AgTlInAlF6 (space group F-43m) / DFT-LDA (remark: doubtful: the cell and its end members may not have kept one structure) / mixing energy relative to AgTl2AlF6 and AgIn2AlF6 in the Fm-3m structure -0.198 meV/atom